DFT results

bond scission of adsorbed Al(CH3)3F that gives Al(CH3)2F* and CH3* on the Al-terminated (100) surface of RuAl | harmonic transition-state theory on rev-vdW-DF2 (remark: this method missed its lab check on barriers; the saddle has no imaginary mode on a rigid slab) | lg(k_fwd/s⁻¹) at 200 °C: 11.4 | lg(k_fwd/s⁻¹) at 300 °C: 11.6 | lg(k_fwd/s⁻¹) at 400 °C: 11.7 | lg(k_rev/s⁻¹) at 300 °C, site-normalised, unit coverages: 8.7
hydroxyl-terminated α-Al2O3(0001) at a bridging OH coverage of 15.3 nm⁻², surface O atom (bonded to H and 2 Al, and to Al of the adsorbate; donating 2 H bonds to O; 0.2 Å above the adsorbate-free surface's top heavy atom) beside intact adsorbed AlMe2F, coverage 0.73 per nm² | r²SCAN on r²SCAN+rVV10 geometries | Q_Bader of O (ground state): -1.58 e | net Bader charge of the core-ionized oxygen atom, core-hole charge included: -0.99 e
a single Rh adatom at an A step (with a square microfacet), with Ni in every second site of its edge, of Rh(111) | transition-state theory on RPBE with PBEsol's prefactor (remark: the same calculation in r2SCAN+rVV10 missed its lab check on barriers; the slab's magnetism may be an artefact; the added element's arrangement is assumed; only a scale, as the barrier is under 3 kT) | terrace diffusion hop rate per path at 400 °C: 1.7e+11 s⁻¹
reaction AlCpI2* → AlCpI* + I* on Al/Rh-terminated RhAl(110) | r²SCAN+rVV10//rev-vdW-DF2 (remark: the same calculation in rev-vdW-DF2 missed its lab check; the barrier may be far too high, as the path may not begin at the reactant's lowest pose; no saddle, as the path falls straight to the products; further bonds break past the saddle) | Ea along the proposed path (from the adsorbed reactant): 0.65 eV | barrier along the proposed path, relative to the gas-phase reactant: -2.85 eV
the aqueous cleavage of the Ge-Si bond of GeHF2-SiH3 (a cluster model of SiGe) by OH⁻, 3 further explicit waters, etchant at 1 mol/L, associative path | PBE0-D3(BJ)/SMD//B3LYP-D4 (remark: this method missed its lab check; in ωB97M-V/SMD it lies below a neighboring minimum, so is no barrier from that side) | free energy of the third activated complex (H transfer) relative to the sum of the individual reactant free energies at 25 °C: 75.4 kJ mol⁻¹
Mo cluster with 6 atoms on Cu(100), lowest form found, unreacted with the surface | r²SCAN+rVV10 (remark: this method missed its lab check) | island binding energy per atom with respect to well-separated adatoms (> 0 if bound): 1.67 eV | energy per metal atom referenced to the bulk phase of the metal: 1.65 eV | Eb = (E_slab + n E_atom − E_cluster/slab)/n: 4.34 eV | fragmentation energy into adsorbed clusters of 4 and 2 atoms: 1.62 eV | fragmentation energy into adsorbed clusters of 3 and 3 atoms: 2.58 eV
a shorted capacitor of tetragonal (P4mm) KNbO3 (001) between Ir(001) electrodes, 17 cation planes thick, ending in NbO2, fcc Ir strained to fit the film, abrupt single-domain model, at the interface that the polarization points away from | r²SCAN+rVV10 (remark: not checked against measurements) | interplanar distance from the film's interfacial cation layer to the nearest electrode plane: 2.08 angstrom | electrode rumpling (first atomic layer): 0.00 angstrom | Bader charge summed over the near half of the electrode, per interface area: 0.13 e/nm² | average atoms-in-molecules (AIM) charge q(O) of the film's outermost oxygen: -1.13 e | maximum O–cation rumpling at the film's termination (positive for O outward): -0.01 angstrom
otherwise H-covered AlN(0001), reaction NH2* + H* → NH3(g) (recombinative desorption) at two neighbouring top atoms (Al-NH2 and Al-H), H on three top atoms in four, 1.00 nm² cell | HSE06-D3(BJ)//r²SCAN+rVV10 (remark: its k-points omit Γ, so the gap may be too wide; the surface rearranged as it relaxed) | calculated thin-slab band gap including surface states before the reaction: 5.00 eV | top of the slab's occupied states referenced to vacuum before the step: -8.07 eV | vacuum-referenced LUMO level of the slab prior to the reaction: -3.07 eV | calculated energy gap of the thin slab including surface states at the reaction's saddle point: 2.04 eV | calculated thin-slab band gap including surface states after the reaction and removal of any gaseous product: 1.78 eV | post-reaction HOMO level of the slab relative to E_vac (any gaseous by-product removed): -5.73 eV
MgAlSi (space group Pnma), r2SCAN structure, axes b < a < c | HSE06 + Boltzmann transport with a constant mean free path (remark: the same calculation in r2SCAN missed its lab check; so anisotropic that a polycrystal's value can lie far from the mean) | apparent carrier concentration from the magnitude of the mean Hall coefficient at 295 K: 4.08 ×10²² cm⁻³ | Hall-effect mobility at 295 K per nm of carrier mean free path: 1.03 cm²/(V s)
amorphous InGaZnO4 of low density (5.24 g/cm³), defect-free | HSE06 ΔSCF on r²SCAN geometries (remark: such values missed their lab check; a learned potential made the glass) | change in the mean binding-energy difference O 1s less Ga 2p (relative to crystalline β-Ga2O3, mean over 8 quenched samples): -0.23 eV | change in the mean binding-energy difference O 1s less Ga 2p (relative to crystalline β-Ga2O3, lowest of 8 quenched samples): -0.31 eV | change in the mean binding-energy difference O 1s less Ga 2p (relative to crystalline β-Ga2O3, highest of 8 quenched samples): -0.13 eV | 1σ of Δ⟨EB(O 1s) − EB(Ga 2p)⟩ over 8 quenched samples: 0.06 eV | change in the mean binding-energy difference O 1s less In 3d (relative to crystalline In2O3, mean over 8 quenched samples): 0.13 eV | change in the mean binding-energy difference O 1s less In 3d (relative to crystalline In2O3, lowest of 8 quenched samples): -0.02 eV
gas-phase negative ion formation via e⁻ + GaH2Cl → GaH2 + Cl⁻ | ωB97M-V//ωB97X-D3(BJ) (remark: not checked against measurements) | reaction threshold energy from thermochemistry at 0 K: 0.97 eV
the reaction CH3CH(CH)NCHCNC(CH2)CH2* + O* → CH3CH(C)NCHCNC(CH2)CH2* + OH* on Ni(111) | harmonic transition-state theory on r²SCAN+rVV10//rev-vdW-DF2 (remark: the same calculation in rev-vdW-DF2 missed its lab check on barriers; its magnetic state may differ from rev-vdW-DF2's) | log10(kf/s⁻¹) at 200 °C, per site at unit coverages: -1.0 | log10(kf/s⁻¹) at 300 °C, per site at unit coverages: 1.5 | log10(kf/s⁻¹) at 400 °C, per site at unit coverages: 3.3 | lg(k_rev/s⁻¹) at 300 °C, site-normalised, unit coverages: 2.0